Simulation summary

CuCl (110), reaction Cu* + pyridine(g) → Cu(py)* (py = pyridine) at a top Cu atom (originally bonded to 3 Cl), cell area 1.60 nm²
functional: RPBE//r²SCAN+rVV10
remark: not checked against measurements; the whole slab distorted, so it may not be the real surface
reaction energy ΔE for taking up the ligand: -0.03 eV

Y2O3(111) (bixbyite, Ia-3, fluorinated surface, 3.1 F/nm²), reaction YH2* + F* + SiH4(g) → YH3* + SiH3F(g) at a top Y atom (originally bonded to 3 O and 3 F), cell area 1.94 nm²
functional: RPBE//r²SCAN+rVV10
remark: not checked against measurements
reaction energy ΔE for taking up the ligand: 1.20 eV

fivefold-coordinated site on CrF3(01-12), reaction Cr(CH3)2* + F* + CH4(g) → Cr(CH3)3* + HF(g) at a top Cr atom (originally bonded to 5 F), cell area 1.27 nm²
functional: rev-vdW-DF2//r²SCAN+rVV10
remark: not checked against measurements; a state may be metastable; includes a rearrangement of the surface; its electronic state is in doubt
reaction energy ΔE for taking up the ligand: 3.03 eV

amorphous-state GaF3, reaction Ga* + NH3(g) → Ga(NH3)* at a top Ga atom (originally bonded to 5 F), cell area 1.39 nm²
functional: rev-vdW-DF2//r²SCAN+rVV10
remark: not checked against measurements; one site of one small amorphous model
reaction energy ΔE for taking up the ligand: -1.48 eV

MgF2 (110), reaction Mg* + NMe3(g) → Mg(NMe3)* at a top Mg atom (originally bonded to 5 F), cell area 1.58 nm²
functional: HSE06-D3(BJ)//r²SCAN+rVV10
remark: not checked against measurements
reaction energy ΔE for taking up the ligand: -1.37 eV

BaF2 (111), reaction Ba* + F* + HCOOH(g) → Ba(HCOO)* + HF(g) at a top Ba atom (originally bonded to 7 F), cell area 1.48 nm²
functional: rev-vdW-DF2//r²SCAN+rVV10
remark: not checked against measurements
reaction energy ΔE for taking up the ligand: 0.26 eV

GaN(0001) with 75 % Cl coverage relative to top-layer Ga, reaction Ga* + Cl* + CH3SH(g) → Ga(SCH3)* + HCl(g) at a top Ga atom (originally bonded to 3 N and 2 Cl), cell area 1.05 nm²
functional: RPBE//r²SCAN+rVV10
remark: not checked against measurements; the polar slab has an unscreened field
reaction energy ΔE for taking up the ligand: 0.11 eV

beta-ZrF4 (100), reaction Zr* + F* + H2O(g) → Zr(OH)* + HF(g) at a top Zr atom (originally bonded to 6 F), cell area 1.54 nm²
functional: HSE06-D3(BJ)//r²SCAN+rVV10
remark: not checked against measurements
reaction energy ΔE for taking up the ligand: 0.22 eV